Simulation summary

non-crystalline InGaZnO4, O atom (bonded to 2 Ga and 1 Zn; 3.23 Å from the defect) at interstitial H (charge -1; as a hydroxyl; nearest metals Ga at 2.3 Å, Ga at 2.5 Å, Zn at 2.8 Å, In at 2.9 Å and In at 3.0 Å); r2SCAN meta-GGA (remark: not checked against measurements; a learned potential made the glass; it may ionize in a larger cell; metals trap two of the electrons, and in HSE06 such forms are almost never as stable as charge +1; includes a lasting rearrangement of the glass; without the cell's charged background, about 0.2 eV higher per unit of positive charge; with the core hole its sign may differ); initial-state chemical shift of the O 1s binding energy from its mean in the defect-free film: 0.02 eV; initial-state O 1s core-level binding energy shift relative to the same atom in the defect-free structure: 0.00 eV
an isolated pair of neutral Rh and Hg atoms, lowest electronic state found, relative to the separate atoms; scalar-relativistic r2SCAN (remark: not checked against measurements); pair potential V(r) at r = 2.6 Å: -0.528 eV
Ru(0001)-(2×2) with 0.25 ML of O in hcp sites, O atom (in Cl3OW; bonded to W) of reacted WOCl4 (split into Cl3OW (on O and Ru) and Cl (on Ru)), surface coverage 0.99 nm⁻²; PBEsol ΔSCF on r2SCAN+rVV10 geometries (remark: its lab check passed, but had no case like this; other products may be lower); oxygen 1s electron binding energy below the Fermi level after calibration against a single experimental peak: 530.24 eV
Ni2CaSi [P6_3/mmc, hexagonal]; TASK (remark: not checked against measurements); ballistic conductance per unit area across the (0001) plane: 0.299 ×10¹⁵ S/m²; ballistic conductance per unit area across the (10-10) plane: 0.928 ×10¹⁵ S/m²; ballistic conductance per unit area across the (11-20) plane: 0.918 ×10¹⁵ S/m²; ballistic conductance per unit area across the (10-11) plane: 0.882 ×10¹⁵ S/m²; orientation-averaged ballistic conductance per unit area: 0.757 ×10¹⁵ S/m²
W(110) with adsorbed HCl; detailed balance with unit sticking on r2SCAN+rVV10//rev-vdW-DF2 (remark: the same calculation in rev-vdW-DF2 missed its lab check on binding energies); common logarithm of the desorption rate coefficient k_des in s⁻¹ at 200 °C: 10.0; common logarithm of the desorption rate coefficient k_des in s⁻¹ at 300 °C: 10.6; common logarithm of the desorption rate coefficient k_des in s⁻¹ at 400 °C: 11.1
amorphous In-Zn oxide (In:Zn = 1:1), Zn atom (bonded to 4 O at 1.98 to 2.16 Å), defect-free, quenched sample 3; LAK on r2SCAN geometries (remark: such values missed their lab check; a learned potential made the glass); electric quadrupole interaction constant C_Q(⁶⁷Zn): 13.7 MHz
H2O2 + Ge(OH)(GeH3)2(SiH3) → H2O + Ge(OH)(GeH3)2(OSiH3) (in water), 1 M undissociated species in pure water, implicit solvent only; ωB97M-V/SMD//B3LYP-D4 (remark: checked against only a few measurements); Gibbs free energy change for the reaction at 25 °C: -444.4 kJ/mol; change in electronic energy on reaction: -459.5 kJ/mol
CoLaSi3 [I4mm, tetragonal], r2SCAN-relaxed structure; LAK + Boltzmann transport with a constant mean free path (remark: not checked against measurements); transverse orbital magnetoresistance ratio averaged over three axes for field times mean free path of 100 T nm: 0.73 %; transverse orbital magnetoresistance ratio averaged over three axes for field times mean free path of 1000 T nm: 30 %; orbital contribution to the longitudinal magnetoresistance at Bλ = 100 T nm, averaged over x, y and z: 0.33 %; orbital contribution to the longitudinal magnetoresistance at Bλ = 1000 T nm, averaged over x, y and z: 11 %